We ran PET-OMAD-S (machine-learned potential) on BaMgGa3 in I-4m2, tetragonal and found that its min. optical phonon freq. at Γ (imag. as negative) is 65.00 cm⁻¹. We ran r²SCAN on Ga4GeSb2Te in I-42m, tetragonal and found that its min. optical phonon freq. at Γ (imag. as negative) is 59.77 cm⁻¹, its average lattice thermal conductivity at room temperature is 12.85 W/(m K), its lattice contribution to the thermal conductivity normal to the c axis at room temperature is 13.07 W/(m K), its c-axis lattice thermal conductivity at room temperature is 12.40 W/(m K) and its orientation-averaged phonon thermal conductivity at room temperature for isotopically pure material is 13.15 W/(m K). When VW2C2 in Immm, orthorhombic is calculated with SevenNet-l3i5 (machine-learned potential), the min. optical phonon freq. at Γ (imag. as negative) is 91.68 cm⁻¹. When Cs2CuCl in Cmcm, orthorhombic (on the lattice of Cs2AgCl) is calculated with r²SCAN, the min. optical phonon freq. at Γ (imag. as negative) is 15.92 cm⁻¹. We ran r²SCAN on Sr2GeO4 in Ama2 and found that its min. optical phonon freq. at Γ (imag. as negative) is 71.71 cm⁻¹, its average high-frequency dielectric constant is 3.171 and its static refractive index n(0) averaged over directions is 1.781. We ran GGA-PBEsol on AgLaYAl in F-43m and found that its min. optical phonon freq. at Γ (imag. as negative) is 63.45 cm⁻¹. When rhombohedral LaCuO3 (+2.4% uniaxial strain along [11-20], other dimensions held) is calculated with MACE-MPA-0 (machine-learned potential), the min. optical phonon freq. at Γ (imag. as negative) is 65.57 cm⁻¹. When Ge2SSe3 in P-1, triclinic (on the lattice of Hf2SSe3) is calculated with r²SCAN+rVV10, the min. optical phonon freq. at Γ (imag. as negative) is 57.84 cm⁻¹. We ran HSE on HfVAl6 in P4/mmm, tetragonal and found that its min. optical phonon freq. at Γ (imag. as negative) is 137.3 cm⁻¹. We ran GGA-PBEsol on Mg3ZnO4 in Pmm2, orthorhombic (at 12 GPa) and found that its min. optical phonon freq. at Γ (imag. as negative) is 69.24 cm⁻¹, its average lattice thermal conductivity at room temperature is 37.38 W/(m K) and its orientation-averaged phonon thermal conductivity at room temperature for isotopically pure material is 39.17 W/(m K). We ran GGA-PBEsol on MnCu4In in F-43m (+3% uniaxial strain along [110], other dimensions held) and found that its min. optical phonon freq. at Γ (imag. as negative) is 74.16 cm⁻¹. We ran HSE on Ta2Mo3 in Fmmm, orthorhombic and found that its min. optical phonon freq. at Γ (imag. as negative) is 84.09 cm⁻¹.